DFT results

DFT-HSE06 gives a copper-for-aluminum substitution (CuAl) in zinc blende aluminum arsenide a distance from the Cu atom to its nearest neighbour, As (charge -2) of 2.38 Å and a displacement of the Cu atom from the lattice site (charge -2) of 0.00 Å.

r²SCAN-D4//ωB97X-D3(BJ) predicts that the gas-phase ligand exchange MoF6 + Al(CH3)2Cl → MoClF5 + Al(CH3)2F (remark: not checked against measurements) has a transition-state enthalpy at 298 K (relative to the separated reactants, singlet path, step 2 of 2) of 9.4 kJ/mol.

unimolecular rate theory on ωB97M-V//PBE0-D3(BJ) gives gaseous SiF2 (10 Pa in 100 Pa of N2) (remark: this method missed its lab check on main-group rates) a log10 of an upper bound on the total one-step unimolecular decomposition rate in s⁻¹ (100 °C) of -80.0, a log10 of an upper bound on the total one-step unimolecular decomposition rate in s⁻¹ (200 °C) of -61.0, a log10 of an upper bound on the total one-step unimolecular decomposition rate in s⁻¹ (300 °C) of -48.6 and a log10 of an upper bound on the total one-step unimolecular decomposition rate in s⁻¹ (400 °C) of -40.0.

DFT-r2SCAN gives a single Cu impurity in OSG (SiCOH) with a CH3/Si ratio of 1 (charge state q = 0, lowest-energy site per supercell, averaged over supercells) (remark: this method missed its lab check; the glass is a bond-switching model) a distance from Cu to its nearest atom of 1.53 Å.

PBEsol + Landauer transport gives substitutional S on Ru sites at the Σ3 (112)[1-10] STGB in CsCl-structured RuAl (boundary loaded with 1.15 solute atoms per nm²) (remark: the same calculation in r2SCAN missed its lab check on pure metals' clean boundaries; may not be converged) a specific resistance added to the clean boundary's of 0.248 fΩ m², a specific resistance of 0.870 fΩ m², a mean electron reflection probability of 54.3 % and a Landauer conductance per area of 0.6237 ×10¹⁵ S/m².

rev-vdW-DF2 predicts that the reaction Ni(acac)2(g) + 2 Al(CH3)3(g) → Ni(s) + 2 Al(acac)(CH3)2(g) + C2H2(g) + 2 H2(g) (acac: acetylacetonate) (remark: this method missed its lab check, putting depositions too far uphill) has an electronic reaction energy of -1.31 eV, a reaction free energy with each gas at 1 bar (200 °C) of -2.65 eV, a reaction free energy with each gas at 1 bar (300 °C) of -2.85 eV and a reaction free energy with each gas at 1 bar (400 °C) of -3.06 eV.

RPBE//rev-vdW-DF2 gives the elementary step *MoF5 + *BH2 → *MoF4 + *BH2F on the Mo(110) surface (remark: the saddle is only one stage's, and another may be higher; DFT didn't follow the whole path) an activation barrier from the separately adsorbed reactants of 0.84 eV.

ωB97X-D3(BJ) gives the gas-phase reaction MoH2Cp2 + SiF(OSiH3)3 → MoHCp2F + SiH(OSiH3)3 (second reactant: a molecular model of a fluoride; surface modeled: silica) a reaction entropy at 298 K and 1 bar of 3.2 J/(mol K) and a zero-point contribution to the reaction enthalpy of 1.3 kJ/mol.

r²SCAN+rVV10//rev-vdW-DF2 predicts that OSiO adsorbed on Al-terminated Al3Ta(110) (remark: the same calculation in rev-vdW-DF2 missed its lab check) has a formation energy (against H2O(g), SiH4(g) and H2(g)) of -3.13 eV.

DFT-r2SCAN predicts that Ru(hcp)(0001) / a-TiN, about 15 Å, melt-quenched / Ru(hcp)(0001) (most stable of 3 small samples, stacking sequence given bottom to top, close-packed rows aligned) (remark: this method missed its lab check; a learned potential made the glass) has a rigid work of separation (at the weakest rigid cut) of 3.50 J/m², a relaxed work of separation (at the weakest rigid cut) of 2.23 J/m², a rigid work of separation (between the lower Ru and the TiN) of 4.59 J/m² and a rigid work of separation (between the TiN and the upper Ru) of 4.22 J/m².

PBEsol ΔSCF on r²SCAN geometries gives a W atom (bonded to 2 O at 2.11 to 2.18 Å and 7 W at 2.64 to 3.23 Å; in the electrode's outer plane) in a stack of monoclinic HfO2(010) between W(110) electrodes with 5.6 more O per nm² (remark: atoms' shifts narrowly missed their lab check; one small model of the interface) a core-level W 4f7/2 binding energy (from the Fermi level, calibrated to one measured line) of 31.36 eV, a core-level W 4f binding-energy shift (relative to the mean line inside the electrode) of 0.22 eV, an initial-state part of the W 4f shift (relative to the mean line inside the electrode) of 0.40 eV and a final-state (screening) part of the W 4f shift (relative to the mean line inside the electrode) of -0.18 eV.

PBE0-D3(BJ)//ωB97X-D3(BJ) predicts that the vapor-phase elimination of atomic Br from BCl2Br to give BCl2 (remark: not checked against measurements) has a bond dissociation energy at 0 K of 4.23 eV.